| compound | symmetry | system | measured | functional | remark | result |
|---|---|---|---|---|---|---|
| MnFePtAl | F-43m | - | - | PBEsol | - | Debye temperature Θ_D from the average sound velocity 400.4 K |
| LiMoOsAl | F-43m | - | - | PET-OMat-S (machine-learned potential) | - | V/N 14.0 Å^3/atom |
| Y₆TeS₁₂ | R-3 | - | - | HSE06 | - | formation energy -1.77 eV/atom |
| LiGa3As2Te2 | P-4m2 | - | - | HSE06 | - | softest optical mode frequency at q = 0 (negative if unstable) 44.63 1/cm |
| rock-salt cadmium monoxide | - | on the lattice of CaO | - | vdW-DF-cx | - | electronic density of states near the Fermi level (within about 0.2 eV) 0.269 states/eV per atom; average Fermi velocity 2.294 10⁵ m/s |
| MgHf₂In | Fm-3m | - | - | LDA | - | formation energy 0.02 eV/atom |
| Rb₂MgZnSTe₂ | Cm | on the lattice of K2MgZnSTe2 | - | DSH+SOC | - | calculated minimum direct band gap 3.775 eV |
| ZrSiC₂ | Pmn2₁ | - | - | PET-MAD-S 1.6 (machine-learned potential) | - | V/N 11.9 Å^3/atom |
| ScAlN₂ | R3m | +3% uniaxial strain along [0001], other dimensions held | - | optB88-vdW | - | calculated minimum direct band gap 3.139 eV |
| B2 ScZn | Pm-3m | - | - | HISS | - | electronic density of states near the Fermi level (within about 0.4 eV) 0.514 states/eV per atom; max. Γ phonon freq. (computed cell) 229.6 1/cm |
| Pt₂Cu | I4/mmm | - | - | PBEsol | - | V/N 13.8 Å^3/atom |
| RhCd₂Zn₃ | P4/mmm | - | - | PBEsol | - | electronic density of states near the Fermi level (within about 0.4 eV) 0.329 states/eV per atom; max. Γ phonon freq. (computed cell) 220.8 1/cm |
| In2SnS | I-42d | +2.25% uniaxial strain along [110], other dimensions held | - | r²SCAN | without LO-TO splitting | top zone-centre optical mode 216 1/cm |
| trirutile-type MgBi₂O₆ | - | +1% uniaxial strain along [001] | unstrained MgBi2O6 (trirutile, P42/mnm): band gap 1.61 eV | PBE0-1/3 | - | calculated minimum direct band gap 2.324 eV |
| Ti₂Nb₂Ru | I4/mmm | - | - | PET-OMat-S (machine-learned potential) | - | formation energy -0.26 eV/atom |
| LaFCl₂ | P6₃/mmc | - | - | HSE06+D3 | - | V/N 24.5 Å^3/atom |